DFT results

Within r²SCAN, Y4AgIn3 (space group P4/mmm) is found to have an electric field gradient (EFG) Vzz at silver nuclei of 3.69 ×10²¹ V/m² and an asymmetry parameter of the electric field gradient at Ag of 0.00. Within HSE06, Zn3GaAlSe6 (space group R3) is found to have a calculated direct band gap of 2.58 eV and a bandgap calculated with spin–orbit coupling (SOC) of 2.51 eV. Within r²SCAN, the zirconium manganese arsenide ZrMnAs2 (space group P4/nmm) is found to have a magnitude of the Mn quadrupole coupling constant of 33.7 MHz and a highest pure quadrupole resonance frequency of manganese of 10.1 MHz. the hafnium zirconium nickel arsenide Hf2ZrNi4As4 (space group Pm) was studied in r²SCAN, where its As 4s orbital occupancy per atom equals 1.5, its barycentre of the filled part of the As 4s band referenced to the Fermi energy equals -12.34 eV, its As 4p orbital occupancy per atom equals 3.8 and its barycentre of the filled part of the As 4p band referenced to the Fermi energy equals -4.53 eV. Within r2SCAN+U, EuCuSF (space group P4/nmm) is found to have a site-averaged Eu spin moment (incl. induced contributions) of 6.99 μ_B. Within r²SCAN, SrAlSn2 intermetallic (space group P21/m) is found to have a bandgap calculated with spin–orbit coupling (SOC) of 0.00 eV. Within r2SCAN+U, the indium plutonium chloride InPu2Cl6 (space group P-31m) is found to have a Pu–Cl nearest-neighbor distance of 2.81 Å and an In–Cl nearest-neighbor distance of 3.21 Å. La5ScMg6 intermetallic (space group Cmmm) was studied in r²SCAN, where its mean Bader atomic volume of lanthanum equals 32.6 Å^3, its mean Bader atomic volume of scandium equals 21.1 Å^3 and its mean Bader atomic volume of magnesium equals 29.5 Å^3. Within r²SCAN, La2AgSn2 intermetallic (space group C2/m) is found to have an Ag–Sn nearest-neighbor distance of 2.79 Å and a La–Sn nearest-neighbor distance of 3.33 Å. the magnesium indium vanadium sulfide Mg2In3VS8 (space group R-3m) was studied in r²SCAN, where its average electron effective mass equals 5.80 m_0. Within r²SCAN, YbRh3B2 (space group P6/mmm) is found to have a net magnetic moment μ of 0.00 μB/atom. Ti4Pd4Au intermetallic (space group I4/mmm) was studied in r²SCAN (remark: metallic, and in good metals electrons carry most of the heat), where its ratio of bulk to shear moduli (K/G) equals 3.47, its longitudinal sound velocity equals 4.89 km s⁻¹, its transverse wave speed cT equals 2.23 km s⁻¹, its mean acoustic wave velocity equals 2.52 km s⁻¹, its TD equals 299 K and its glass limit of κ_lat equals 0.83 W m⁻¹ K⁻¹.